When orthorhombic Cu3PdO4 in Cmmm is calculated with r2SCAN+U, the mean atomic volume is 11.2 Å³ per atom.
When MnP-type rhodium monoarsenide is calculated with r2SCAN+rVV10, the magnetization M is 0.00 μ_B/atom.